Computed values

1. Ba2SrTi3O9 (#38), ε_biax = +0.8% in the (001) plane: PET-OMAD-S (machine-learned potential) ΔE vs. the undeformed cell 1.652 meV atom⁻¹, mean in-plane normal stress in the tension-positive convention 2.624 GPa
2. ordered Sn0.375Si0.625 (#160), ε_biax = -2% in the (0001) plane: PBE ΔE vs. the undeformed cell 9.448 meV atom⁻¹, mean in-plane normal stress in the tension-positive convention -3.014 GPa